compound & symmetry & theory & result \\
\hline
C$_{6}$H$_{18}$FeHgN$_{4}$Sb$_{2}$Se$_{5}$ & P$\bar{1}$ & r²SCAN+rVV10 & Fe spin moment magnitude (with SOC) 3.30 μB \\
RbCdSnBr$_{6}$ & P$\bar{3}$1c & r²SCAN+rVV10 & Sn spin moment magnitude (with SOC) 0.24 μB \\
BiCrHfO$_{6}$ & P4$_{2}$nm & r²SCAN+U & Cr spin moment magnitude (with SOC) 2.41 μB \\
TaC$_{10}$N$_{2}$H$_{10}$Cl$_{4}$ & C2/m & r²SCAN+rVV10 & Ta spin moment magnitude (with SOC) 0.37 μB \\
PuTa$_{4}$S$_{8}$ & C2/m & r2SCAN meta-GGA & Pu spin moment magnitude (with SOC) 4.56 μB \\
FrK2CoO2 & I4/mmm & r2SCAN meta-GGA & Co spin moment magnitude (with SOC) 1.68 μB; O spin moment magnitude (with SOC) 0.16 μB \\
Hf3Fe & Immm & r2SCAN meta-GGA & Fe spin moment magnitude (with SOC) 1.32 μB \\
CoInSn$_{4}$ & C2/c & r2SCAN meta-GGA & Co spin moment magnitude (with SOC) 0.90 μB; total spin magnetic moment with spin-orbit coupling 0.78 μB per formula unit \\
Li$_{7}$NpSe$_{6}$ & R3 & r2SCAN meta-GGA & Np spin moment magnitude (with SOC) 2.38 μB \\
FrCuUTe3 & Cmcm & r²SCAN+rVV10 & U spin moment magnitude (with SOC) 2.03 μB \\
YTaFe$_{2}$ & P4/mmm & r2SCAN meta-GGA & Y spin moment magnitude (with SOC) 0.20 μB; Ta spin moment magnitude (with SOC) 0.43 μB; Fe spin moment magnitude (with SOC) 2.41 μB; total spin magnetic moment with spin-orbit coupling 3.65 μB per formula unit \\
Hg$_{3}$MoF$_{6}$ & C2/m & r²SCAN+U+rVV10 & Mo spin moment magnitude (with SOC) 0.53 μB; total spin magnetic moment with spin-orbit coupling 1.11 μB per formula unit \\
PuCu6Al6 & Immm & r2SCAN meta-GGA & Pu spin moment magnitude (with SOC) 4.62 μB \\
Ti$_{5}$Te & P$\bar{6}$2m & r2SCAN meta-GGA & Ti spin moment magnitude (with SOC) 0.11 μB; total spin magnetic moment with spin-orbit coupling 0.10 μB per formula unit \\
U2NpPuS4 & P-1 & r2SCAN meta-GGA & U spin moment magnitude (with SOC) 2.19 μB; Np spin moment magnitude (with SOC) 3.49 μB; Pu spin moment magnitude (with SOC) 4.67 μB \\
monoclinic Br6 Rb2 U1 & P21/c & r²SCAN+U & U spin moment magnitude (with SOC) 1.84 μB; total spin magnetic moment with spin-orbit coupling 1.90 μB per formula unit \\
YTiIrO$_{6}$ & C2/c & r2SCAN meta-GGA & Ir spin moment magnitude (with SOC) 0.73 μB \\
TiZnSb & P4/nmm & r2SCAN meta-GGA & Ti spin moment magnitude (with SOC) 0.24 μB; total spin magnetic moment with spin-orbit coupling 0.30 μB per formula unit \\
Tl$_{3}$U$_{2}$PuS$_{6}$ & C2/m & r²SCAN+rVV10 & U spin moment magnitude (with SOC) 2.28 μB; Pu spin moment magnitude (with SOC) 4.69 μB \\
Mn$_{3}$Pd$_{12}$Au & P4/mmm & r2SCAN meta-GGA & Mn spin moment magnitude (with SOC) 4.19 μB \\
WCrMnAl & F-43m & r2SCAN meta-GGA & W spin moment magnitude (with SOC) 0.54 μB; Cr spin moment magnitude (with SOC) 1.49 μB; Mn spin moment magnitude (with SOC) 1.21 μB; total spin magnetic moment with spin-orbit coupling 2.02 μB per formula unit \\
Fe$_{3}$Rh$_{4}$Sn & P4/mmm & r2SCAN meta-GGA & Rh spin moment magnitude (with SOC) 0.21 μB; total spin magnetic moment with spin-orbit coupling 3.92 μB per formula unit \\
Li$_{4}$FeSbO$_{6}$ & C2 & r²SCAN+U & Fe spin moment magnitude (with SOC) 4.00 μB \\
Rb$_{2}$YPuO$_{6}$ & Fm$\bar{3}$m & r²SCAN+U & Pu spin moment magnitude (with SOC) 1.16 μB \\